Calculated properties

At the LC-ωPBE-D3(BJ)/SMD//B3LYP-D4 level, the process CH₃C(O)OOH + SiH₂(NH₂)₂ → CH₃COOH + SiH(OH)(NH₂)₂ in the aqueous phase (undissociated solutes at 1 mol L⁻¹ in pure water, no explicit solvent molecules) (remark: checked against only a few measurements) shows a G(products) − G(reactants) at 25 °C of -451.3 kJ/mol.